DFT results

RPBE//rev-vdW-DF2 run on the reaction SiF3CH3* → SiF2CH3* + F* on Ni/Si-terminated NiSi(111) (remark: the reactant is unbound in this method, so this means little) finished: intrinsic activation energy of the surface step, from the adsorbed reactant = 1.10 eV
RPBE run on Cl substituting for Ni at the coincidence interface of Pnma NiSi(010) with Ta-terminated WC-type TaN(0001), one solute per 1.42 nm² of interface, lattice-matched at 5:19 surface cells with a 7.4° twist, mismatch strain of 3.5% and -3% taken up by TaN (remark: the same calculation in r2SCAN missed its lab check; an idealized interface, with no sites tried inside the TaN; the conductor would break within itself first) finished: Rice-Wang change in work of separation per solute atom, solute on the NiSi fracture surface (negative if embrittling) = -3.76 eV
ωB97M-V//ωB97X-D3(BJ) run on gas-phase dissociative ionization e⁻ + InCl2(OSiMe3) → InCl2⁺ + OSiMe3 + 2 e⁻ (remark: not checked against measurements) finished: thermochemical reaction threshold ΔE(0 K) = 11.79 eV
r2SCAN on r2SCAN+rVV10 geometries run on pristine wurtzite ZnO(10-10), N atom (in C2H6N; bonded to 2 C, and to Zn of the surface) of the adsorbed product of the step Hf(NMe2)4 → Hf(NMe2)3* + NMe2*, at a coverage of 0.75/nm² (remark: the product may have lower forms) finished: ground-state partial charge on N from Bader analysis = -1.22 e, Bader atomic charge q(N) in the core-hole final state, hole charge counted = -1.17 e, core-hole-induced increase in the adsorbate's Bader electron count (overestimates CT) = 0.30